First-principles data

According to r2SCAN, Si at the coincidence interface of Ir(111) with N-terminated WC-type TaN(0001) (one solute atom per 1.02 nm², matched at 16:13 surface cells, rotated by 13.9°, TaN strained by 2.7% and 2.7%) (remark: not checked against measurements; an idealized interface, with no sites tried inside the TaN; the fracture surfaces are metastable) has a free-surface segregation energy in iridium, solute on the Ir fracture surface, referenced to a bulk substitutional site (negative if bound) of -1.35 eV.
At the PBEsol ΔSCF on r²SCAN+rVV10 geometries level, a surface O atom (bonded to H and Hf, and to B of the adsorbate; 0.1 Å above the adsorbate-free surface's top heavy atom) beside intact adsorbed BMe3 on hydroxylated (-111) face of monoclinic-phase HfO2 bearing 2.3 terminal and 2.3 bridging OH groups per square nanometer (coverage 0.76 × 10¹⁴ cm⁻²) (remark: its lab check passed, but had no case like this) shows an EB(O 1s) (adsorbate-free surface E_vac = 0, calibrated to one experimental line) of 536.86 eV and a ΔEB(O 1s) relative to the substrate line of 1.51 eV.
According to RPBE//r²SCAN+rVV10, the reaction AlCl3(g) + H* → AlCl2* + HCl(g) (exchange with a surface group; the molecule's Cl atom bonds to the surface group's H atom, and the rest of the molecule stays on the surface) at a surface N atom on InN(000-1):H (0.75 ML H coverage, 1.30 nm² surface cell) (remark: not checked against measurements) has an activation energy from the adsorbed state of 2.63 eV, an apparent activation energy (TS relative to the separated reactants) of 0.23 eV, an Ea,rev (from an intermediate) of 0.36 eV and an overall energy barrier including desorption (largest rise from any state to a later one) of 2.63 eV.
At the PBEsol level, layered hexagonal (held flat) AlN with Zn on 16.7% of the cation sites and Ti on 16.7% of the cation sites (clamped to the wurtzite phase's (0001) plane at -1% biaxial strain, one quasi-random Al32Zn8Ti8N48 cell) (remark: not checked against measurements) shows a total energy difference with respect to the wurtzite-phase film of 364.7 meV per formula unit.
According to HSE06 ΔSCF, an O atom (bonded to 1 H at 0.97 Å, 1 Si at 1.69 Å and 1 In at 2.25 Å; bonded to the added H; 0.8 Å into the amorphous SiO2 from the interface) at N on O's site with added H (charge +5; spin moment 1 μB; 0.9 Å into the amorphous InGaZnO4 from the interface) in a stack of a-SiO2 on a-InGaZnO4 (model 2) (remark: atoms' shifts narrowly missed their lab check; one small model of the interface; the mean of any spin-split line; includes a wider rearrangement of the stack; an unsure alignment; atoms move off their sites; includes this model's interface dipole) has an O 1s core-level shift with respect to the mean binding energy in the interior of a-InGaZnO4 without the defect of 4.19 eV.
At the LAK on r²SCAN geometries level, an O atom (bonded to 1 Ga and 3 Zn; 3.18 Å from the defect) at an O vacancy (charge +2; the missing O was bonded to 3 In and 1 Zn; nearest metals In at 2.3 Å, In at 2.3 Å, In at 2.4 Å, Zn at 2.8 Å and Zn at 3.3 Å) in non-crystalline In–Ga–Zn oxide with [In]:[Ga]:[Zn] = 2:1:3 (remark: such values missed their lab check; a learned potential made the glass) shows a C_Q(¹⁷O) of 2.78 MHz.
According to r2SCAN, tetragonal AlTi in P4/mmm (L1_0 structure, uniaxial strain normal to (110), lateral lattice fixed) has a lowest normal-mode frequency of a small supercell at tensile strain ε = 6% (centre-of-mass translations omitted, negative for an unstable mode) of 2.59 THz and a lowest normal-mode frequency of a small supercell at tensile strain ε = 9% (centre-of-mass translations omitted, negative for an unstable mode) of 0.19 THz.
At the r²SCAN+rVV10 on rev-vdW-DF2 geometries level, an ordered monolayer of the phosphonic acid C11H25O4P (R-PO(OH)2 → RPO3H* + ½ H2, R = 11-hydroxyundecyl) on clean Ni(111) (3.21 molecules per square nanometre, with 1 in the computational cell) (remark: not checked against measurements; uncertain by about 0.2 μB) shows a m_spin(coated FM slab) − m_spin(uncoated FM slab) of 0.2 μB per molecule.
According to PBEsol on HSE06 geometries, Ir on Ga's site in wurtzite GaN in P63mc (charge 0, spin 1, about Cs symmetry, nucleus: Ga with 4 N at 1.93 to 1.96 Å, 3.2 Å from the atom with the most spin) has a nuclear quadrupole coupling constant (NQCC) of gallium-69 of 3.36 MHz and a N↑ − N↓ in the atom's Voronoi cell of 0.005 electrons.
At the harmonic transition-state theory on optB88-vdW//rev-vdW-DF2 level, the reaction C6H6* → cyclo[CCHCHCHCHCH]* + H* on Si-terminated Mo5Si3(110) (remark: the same calculation in rev-vdW-DF2 missed its lab check on barriers) shows a 200 °C forward rate constant, log10(k/s⁻¹) of 8.6, a 300 °C forward rate constant, log10(k/s⁻¹) of 9.6, a 400 °C forward rate constant, log10(k/s⁻¹) of 10.4, a log10 of the backward rate constant in site⁻¹ s⁻¹ at 300 °C and unit coverages of 3.8 and a log10 of the probability of reaction per surface impingement from the gas at 300 °C of -4.2.
According to HSE06, Ga on the Si site paired with interstitial F in 4H-SiC in P63mc (charge-state-specific ground-state geometry) (remark: the pair may not be bound; not checked against measurements) has a formation enthalpy change ΔHf of the defect (q = -2, EF = E_VBM) at -1.5% hydrostatic volumetric strain of 297 meV, a formation enthalpy change ΔHf of the defect (q = -2, EF = E_VBM) at +1.5% hydrostatic volumetric strain of -291 meV, a formation enthalpy change of the defect in charge state -2 with -2% equibiaxial strain in the (001) plane, Fermi energy at the valence-band edge of 557 meV, a formation enthalpy change of the defect in charge state -2 with +2% equibiaxial strain in the (001) plane, Fermi energy at the valence-band edge of -885 meV, an E_form(ε = -1%) − E_form(ε = 0), uniaxial σ ∥ [100], q = -2, EF = EV, lowest-energy orientation of -1 meV and an E_form(ε = +1%) − E_form(ε = 0), uniaxial σ ∥ [100], q = -2, EF = EV, lowest-energy orientation of -223 meV.
According to r2SCAN, vacancy-mediated migration of Re in cubic AlIr in Pm-3m (substitutional on the Al site, paired with V_Al) has a Bader charge of Re in the lowest-energy configuration of 0.55 e, a magnetic moment of the rhenium atom in the minimum-energy configuration of 1.47 μ_B, a relaxation volume Ω_rel of the lowest-energy state of -1.5 Å3, a minimum Re-Ir distance in the ground state of 2.59 Å and a minimum Re-Al distance in the ground state of 2.98 Å.
According to PBEsol on r²SCAN geometries, cobalt impurity atoms dissolved in orthorhombic TiSi in Pnma (chemical potentials bounded by the elemental phases or spontaneous vacancy formation, competing compounds not considered) (remark: not checked against measurements) has an equilibrium interstitial diffusion activation energy Q in the Ti-rich limit, measured from its lowest-energy site of 3.68 eV and an equilibrium interstitial diffusion activation energy Q in the Si-rich limit, measured from its lowest-energy site of 2.63 eV.
At the HSE06 on r²SCAN geometries level, an O atom (bonded to 2 In and 1 Ga; 3.63 Å from the defect) at an O vacancy with one H 3.7 Å away (charge -1; as H on metal; the missing O was bonded to 1 In, 1 Ga and 1 Zn; the metals nearest to the vacant site are In at 2.2 Å, In at 2.6 Å, Ga at 3.3 Å, Zn at 3.6 Å and Ga at 3.8 Å) in non-crystalline In–Ga–Zn oxide with [In]:[Ga]:[Zn] = 2:1:1 (remark: such values missed their lab check; a learned potential made the glass; it may ionize in a larger cell; metals trap two of the electrons, and in HSE06 such forms are almost never as stable as charge +1; includes a lasting rearrangement of the glass) shows a C_Q(¹⁷O) of 4.53 MHz.
According to transition-state theory with Eckart tunneling on PBE0-D3(BJ)//ωB97X-D3(BJ), gas-phase ligand exchange between B(CH3)3 and GeH4 to form BH(CH3)2 and GeH3CH3 (remark: not checked against measurements) has a base-10 logarithm of the limiting high-pressure rate constant k∞ in cm³ molecule⁻¹ s⁻¹ at 100 °C of -32.6, a base-10 logarithm of the limiting high-pressure rate constant k∞ in cm³ molecule⁻¹ s⁻¹ at 200 °C of -28.6, a base-10 logarithm of the limiting high-pressure rate constant k∞ in cm³ molecule⁻¹ s⁻¹ at 300 °C of -26.0 and a base-10 logarithm of the limiting high-pressure rate constant k∞ in cm³ molecule⁻¹ s⁻¹ at 400 °C of -24.1.
According to HSE06 on r²SCAN geometries, an O atom (bonded to 3 In; 3.66 Å from the defect) at an O vacancy (charge +2; the missing O was bonded to 4 In; nearest metals In at 2.3 Å, In at 2.5 Å, In at 2.6 Å, In at 2.9 Å and In at 3.2 Å) in non-crystalline In–Ga–Zn oxide with [In]:[Ga]:[Zn] = 3:2:1 (remark: such values missed their lab check; a learned potential made the glass) has a C_Q(¹⁷O) of 5.41 MHz.
At the r2SCAN level, W substituting for Si at the coincidence interface of Si-terminated CoSi2(111) with N-terminated WC-type TaN(0001) (one solute atom per 0.86 nm², matched at 7:12 surface cells, rotated by 10.9°, TaN strained by -2.2% and -2.2%) (remark: not checked against measurements; an idealized interface, with no sites tried inside the TaN; a lower structure may exist; the clean interface may be only metastable) shows an impurity segregation energy at the most favourable site with respect to a substitutional lattice site in bulk CoSi2 (negative = exothermic) of -0.84 eV.
At the HSE06 (partly with r²SCAN force constants) + T-matrix and Boltzmann transport level, Ce on the In site in rhombohedral GaInZnO4 in R3m (modeled as ordered, q = +1 defects at 1E20/cm³, no phonon scattering by electrons or holes) (remark: the same calculation in r2SCAN missed its lab check on dopants that give free carriers; the real, disordered material conducts heat much less well) shows an avg. phonon-defect scattering rate (ΔM only, f = 0.5 THz) of 0.00074 ns⁻¹, an avg. phonon-defect scattering rate (ΔM only, f = 1 THz) of 0.012 ns⁻¹, an avg. phonon-defect scattering rate (ΔM only, f = 1.5 THz) of 0.076 ns⁻¹, an avg. phonon-defect scattering rate (ΔM only, f = 2 THz) of 0.29 ns⁻¹, an avg. phonon-defect scattering rate (ΔM only, f = 3 THz) of 9.1 ns⁻¹ and an avg. phonon-defect scattering rate (ΔM only, f = 4 THz) of 5.9 ns⁻¹.
According to TASK, an N vacancy with added F near the interface of Si3N4 on the polar faces of Al0.25Ga0.75N (1.4 Å from interface 1 on the Al0.25Ga0.75N side, metal-face Al0.25Ga0.75N(0001) in contact with Si3N4) (remark: one site in one model; a metastable level in HSE06; the same calculation in HSE06 missed its lab check) has a +2/+1 CTL relative to the Al0.25Ga0.75N VBM of 2.93 eV and a +1/0 CTL relative to the Al0.25Ga0.75N VBM of 2.14 eV.
At the r²SCAN+rVV10//rev-vdW-DF2 level, AlH(CH3)2(ads) → Al(CH3)2(ads) + H(ads) on Al-terminated Al3Ti(110), CH3-precovered at 8.6 nm⁻² (simulation cell of 1.4 nm² in the surface plane) (remark: this method puts whole depositions too far uphill; an adsorbed state may be short-lived; the layer rearranges into a lower form than its reference; the surface itself rearranges; the layer has a lower arrangement that the search missed; the layer is metastable) shows an energy of reaction with all species adsorbed separately of 1.21 eV.
At the LAK on r²SCAN geometries level, an O atom (bonded to 2 In and 2 Zn; 2.85 Å from the defect) at an O vacancy holding one H (charge +1; as H on metal; the missing O was bonded to 5 Zn; nearest metals Zn at 1.9 Å, Zn at 2.0 Å, Zn at 2.1 Å, Zn at 2.4 Å and Zn at 2.5 Å) in In-Zn-O in the amorphous phase (In:Zn at. ratio 1:2) (remark: such values missed their lab check; a learned potential made the glass) shows a C_Q(¹⁷O) of -1.67 MHz.
At the harmonic transition-state theory on optB88-vdW//rev-vdW-DF2 level, the reaction Co(tmeda)Cl2* + O* → Co(CH3N(CH3)CH2CHN(CH3)CH3)Cl2* + OH* on Co(0001) (tmeda: tetramethylethylenediamine) (remark: the same calculation in rev-vdW-DF2 missed its lab check on barriers; a bond is so stretched that an adsorbate may be little more than its pieces; the barrier may be far too high, as the path may not begin at the reactant's lowest pose; further bonds break past the saddle) shows a log10 k_fwd (s⁻¹ per site, unit coverages) at 200 °C of -12.3, a log10 k_fwd (s⁻¹ per site, unit coverages) at 300 °C of -7.5 and a log10 k_fwd (s⁻¹ per site, unit coverages) at 400 °C of -4.2.
According to r²SCAN+rVV10, Pt(MeCp)Me3 adsorbed on Ru(0001), with a quarter layer of O in hcp hollows (2×2) (non-dissociative adsorption, θ = 0.99 nm⁻²) (remark: partly dissociated, with a bond stretched by over 18%) has a shortest Pt_ads–Ru_surf bond distance of 2.58 Å, a maximum adsorption-induced Pt–C bond length change of 1.774 Å, a largest change in d(C–C) from the free to the adsorbed molecule of 0.076 Å and a maximum adsorption-induced C–H bond length change of 0.053 Å.
At the r²SCAN with semicore states level, a Ga atom (bonded to 4 O at 1.82 to 1.88 Å) in Ga-Zn-O in the amorphous phase (Ga:Zn at. ratio 1:2) (non-defective cell, melt-quench realization 6) (remark: such values missed their lab check; a learned potential made the glass) shows a ⁷¹Ga quadrupolar coupling constant C_Q of -8.2 MHz.
At the r²SCAN+rVV10 level, SnS2 in P-3m1 (1T polytype, in tension along [2-1-10], other stresses relaxed) (remark: this method missed its lab check; in r2SCAN+rVV10 an instability sets in before the peak) shows an ideal tensile strength σ_ideal at the first Cauchy stress maximum of 12.2 GPa and an ideal strength to Young's modulus ratio of 0.100.
According to B3LYP-D4/C-PCM with 12 explicit outer waters, the [WCl(OH)4(H2O)]⁻ anion in water (octahedral, S = 1) has a mean W–Cl bond distance of 2.545 Å, an average W–OH bond length of 2.002 Å, a mean tungsten–oxygen distance for inner-sphere water ligands of 2.234 Å, a number of H-bonds donated by the solute to the outer waters of 6 and a number of HOH···solute hydrogen bonds from the outer waters of 8.
At the r2SCAN level, interstitial O paired with a vacant Al site in cubic Al2Au in Fm-3m (remark: a host atom left its site as it relaxed; only metastable, as the same atoms are lower as a pair) shows a defect relaxation volume (192-site supercell) of 5.9 Å3, a nearest defect atom–Al distance of 1.78 Å, an O–vacancy-centre distance of 1.47 Å and a Q_Bader(O), defect atom of -1.56 e.
According to r²SCAN-D4/SMD//B3LYP-D4, the acetic acid attack in water that cleaves the Si–O bond of a Si(OSiH3)2F-OSiH3 cluster used to model SiO2 (1 M etchant, 3 more waters treated explicitly, associative channel, distinct from the lowest-lying path found) (remark: this method missed its lab check) has a Gibbs energy of activation at 25 °C taken as the largest increase from the reactants or any preceding minimum of 78.0 kJ mol⁻¹.
At the LAK on r²SCAN geometries level, an O atom (bonded to 2 In, 1 Ga and 1 Zn; 2.87 Å from the defect) at an O vacancy with one H 2.1 Å away (charge -1; as H on metal; the missing O was bonded to 1 Ga and 3 Zn; the metals nearest to the vacant site are Ga at 1.5 Å, Zn at 1.7 Å, Zn at 1.8 Å, Zn at 2.0 Å and Zn at 3.3 Å) in non-crystalline In–Ga–Zn oxide with [In]:[Ga]:[Zn] = 1:1:2 (remark: such values missed their lab check; a learned potential made the glass; it may ionize in a larger cell; metals trap two of the electrons, and in HSE06 such forms are almost never as stable as charge +1) shows a C_Q(¹⁷O) of 2.41 MHz.
According to HSE06, Cr on the Si site in sinoite (Si2N2O) (charge -2, spin 2, about C1 symmetry, nucleus: Si with 1 O at 1.65 Å and 3 N at 1.65 to 1.76 Å, 3.03 Å from the atom with the most spin) has a N↑ − N↓ in the atom's Voronoi cell of 0.013 electrons, a PAW-sphere s spin population of the atom of 0.002 electrons, a p contribution to the site's PAW-sphere spin magnetisation of 0.004 electrons and an integrated d spin density inside the atomic PAW sphere of 0.003 electrons.
According to r2SCAN, Ag on the Ti site in hexagonal Ti3SiC2 in P63/mmc (most stable of the symmetry-inequivalent sites) (remark: not checked against measurements) has a solution energy of Ag relative to bulk Ag and bulk Ti of 4.64 eV.
At the r²SCAN ΔSCF on r²SCAN+rVV10 geometries level, a Cl atom (bonded to Ge) of intact adsorbed GeCl4 on bare NiSi(010), in the setting Pnma, whose b is the shortest axis (coverage 0.89 per nm²) (remark: its lab check passed, but had no case like this; the thin slab distorts; the surface is metastable, as it has a lower form; partly dissociated, with a bond stretched by over 18%; at best metastable, as a reacted form is lower; a charge-transfer final state, so the main line may lie higher) shows a Cl 2p3/2 core-level binding energy relative to EF (calibrated against one experimental peak) of 198.67 eV.